r²SCAN+D3(BJ) run on Sn4PtS10 [C2/m, no. 12], two-dimensional (2D) nanosheet, 2-layer finished: cleaving energy = 0.31 J/m^2
r²SCAN+D3(BJ) run on ZrSnS4 [Pmc21], sheet, 2 layers finished: cleaving energy = 0.32 J/m^2
r²SCAN+rVV10 run on ZrSnPtS6 [Cm, no. 8], two-dimensional (2D) nanosheet, 1L nanosheet finished: cleaving energy = 0.30 J/m^2
r²SCAN+D3(BJ) run on W5S7Se3 [Cm], sheet, 1 layer finished: cleaving energy = 0.45 J/m^2
rVV10 run on Th2S2SeH2 [R-3m], sheet, 3 layers finished: cleaving energy = 0.37 J/m^2
rVV10 run on PtPdTe3Se [P3m1], sheet, 2 layers finished: cleaving energy = 0.85 J/m^2
rVV10 run on MoReS3Te [Pm], sheet, 1 layer finished: cleaving energy = 0.51 J/m^2
PET-MAD-S 1.6+D3(BJ) (machine-learned potential) run on InGaSeTe [P63mc, no. 186], two-dimensional (2D) nanosheet, 2-layer finished: cleaving energy = 0.30 J/m^2
r²SCAN+D3(BJ) run on NaH2I [P21/m, no. 11], two-dimensional (2D) nanosheet, 2-layer finished: cleaving energy = 0.08 J/m^2
r²SCAN+D3(BJ) run on BaSeS [Cmcm, no. 63], two-dimensional (2D) nanosheet, 2-layer finished: cleaving energy = 0.38 J/m^2
rVV10 run on ordered SnS1.5Te0.5 [Pmc21, no. 26], two-dimensional (2D) nanosheet, 1L nanosheet finished: cleaving energy = 0.34 J/m^2
r²SCAN+D3(BJ) run on Sb2SSeTe [C2/m, no. 12], two-dimensional (2D) nanosheet, 2-layer finished: cleaving energy = 0.30 J/m^2